tetragonal N4 V3 W3 (No. 99)
functional: DFT-r2SCAN
formation energy: -0.72 eV per atom

cubic Al1 N1 (No. 225)
functional: DFT-HSE06
calculated widest gap near the Fermi level: 6.141 eV
calculated gap between filled and empty levels: 6.141 eV
observed: Al1 N1 (phase not stated): band gap = 6.2 eV (298 K, second group's measurement, ±0.1 eV, optical absorption)

La2Pt2NiPd7 (C2/m)
functional: DFT-r2SCAN
density of states within about 0.4 eV of the Fermi level: 0.751 states/eV per atom
shear modulus (Hill average): 53.34 GPa
Young's modulus (Hill average): 143.1 GPa
energy of mixing from LaPtPd4 and LaPtNi4 in the Cmmm structure: 5.082 meV/atom
Poisson's ratio (Hill average): 0.342
longitudinal speed of sound in a polycrystal: 4.429 km/s

As2 Ga3 P1, film, in (010) orientation,, ~10 Å thick ({10-10} of the parent hexagonal lattice)
functional: HSEsol
calculated band gap: 1.62 eV

fluorite-type PtSn2 (No. 225)
functional: DFT (LDA)
density of states within about 0.4 eV of the Fermi level: 0.382 states/eV per atom

orthorhombic Nb1 S3 Te1 W1 (No. 25), W-site Sb (SbW) (10-fold site), 1 out of 4
functional: HSEsol+SOC
density of states within about 0.4 eV of the Fermi level: 0.272 states/eV per atom

tetragonal Be1 Hg1 S2 (No. 122)
functional: DFT-HSE06
volume: 19.1 Å³ per atom

cubic Mo3 W1 (110) surface (No. 225), 6.7 Å thick layer
functional: DFT-r2SCAN
calculated band gap: 0.00 eV

Mg2PtPd (Cmmm), neutral Pd-on-Pt antisite, 32-atom cell, from the pure elements
functional: DFT-r2SCAN
formation energy: 0.40 eV

RhSn (P63/mmc), (10-10) surface, 10.1 Å film
functional: DFT-r2SCAN
surface energy: 1.21 J/m²

tetragonal Bi2 Cs1 Mg4 Sb1 (No. 123), neutral Cs interstitial (Cs_i), 32-atom supercell
functional: EV93
calculated widest gap near the Fermi level: 0.384 eV
calculated gap between filled and empty levels: 0.000 eV

In4 Mg1 Sr5, film, in (110) orientation,, ca. 9 Å thick
functional: DFT-r2SCAN
density of states within about 0.2 eV of the Fermi level: 0.773 states/eV per atom

shcherbinaite (V2O5), O-site H (H_O) (1-fold site), x_H = 10%
functional: r²SCAN+D3(BJ)-ATM
net spin moment of the cell: 1 μB
largest spin moment on one atom: 0.450 μB

Ti10Si7 (P-31m)
functional: DFT (LDA)
density of states within about 0.4 eV of the Fermi level: 0.752 states/eV per atom

monoclinic Hf1 Mo2 Ta6 (001) surface (No. 12), 9.4 Å thick layer
functional: r²SCAN+SOC
work function: 3.80 eV

Nb3TeCl7 (P-3m1), sheet, 1 layer
functional: HISS
mean electron effective mass: 2.24 electron masses

MgCd2Zn3Se6 (Cm)
functional: PET-OMAD-S+D3(BJ) (machine-learned potential)
bulk modulus: 59 GPa

chalcopyrite CuBSe2
functional: DFT-HSE06
calculated widest gap near the Fermi level: 2.382 eV
calculated gap between filled and empty levels: 2.382 eV

monoclinic Al2 As4 Ga3 P1 (010) surface (No. 8), 8.0 Å thick layer
functional: TM
remark: doubtful: it includes the strain energy of another functional's geometry
surface energy: 0.80 J/m²

trigonal Al3 Co1 Sn2 Y3 (No. 157), neutral Co-on-Y antisite (CoY), 27-atom supercell
functional: DFT-PBEsol
density of states within about 0.4 eV of the Fermi level: 0.468 states/eV per atom
spin polarisation near the Fermi level: -16.94 %
net spin moment of the cell: 1.8 μB
largest spin moment on one atom: 1.435 μB

MgRh2Pt (P4/mmm), Cu substituting for Rh, 1 in 16
functional: DFT-r2SCAN
density of states within about 0.4 eV of the Fermi level: 0.771 states/eV per atom

Nb4Ag3 (P6/mmm)
functional: SOGGA11
volume: 18.1 Å³ per atom

triclinic Co3 Ge2 Mo1 Si2 (No. 1)
functional: DFT-r2SCAN
density: 7.880 g/cm³
mean distance to the nearest neighbour: 2.336 Å
lattice constant a: 4.618 Å
lattice constant b: 4.641 Å
lattice constant c: 4.665 Å
mean distance from Si to its 13 nearest neighbours: 2.658 Å

tetragonal Rh1 V2 W1 (110) surface (No. 123), 4.3 Å thick layer
functional: DFT-HSE06
density of states within about 0.2 eV of the Fermi level: 0.564 states/eV per atom

Mn2NiAl3 (P4/mmm), (110) surface, 5.9 Å film
functional: DFT-PBEsol
net magnetic moment: 0.90 μB per atom

monoclinic Fe1 P2 Ru1 (No. 5)
functional: WC
density of states within about 0.4 eV of the Fermi level: 0.593 states/eV per atom

monoclinic O7 Pb1 Sr1 Ta2 (No. 5)
functional: SevenNet-l3i5 (machine-learned potential)
transverse speed of sound in a polycrystal: 1.747 km/s
elastic Debye temperature: 222.3 K

monoclinic Hf2 S3 Te1 (No. 12), two-dimensional structure, 4-layer
functional: HSE06+D3
calculated smallest direct gap: 0.696 eV

tetragonal Al4 Co5 Ta1 (No. 123)
functional: DFT-HSE06
density of states within about 0.2 eV of the Fermi level: 0.176 states/eV per atom

W4Mo (I4/m), neutral W-on-Mo antisite, 25-atom cell, W-rich
functional: DFT-r2SCAN
formation energy: 0.01 eV

tetragonal Ir4 Zn5 (No. 139)
functional: r²SCAN+SOC
remark: doubtful: it includes the strain energy of another functional's geometry
formation energy: -0.15 eV per atom

orthorhombic Cd2 Hg1 S3 (No. 44)
functional: DFT-PBEsol
median energy of the optical transitions: 4.305 eV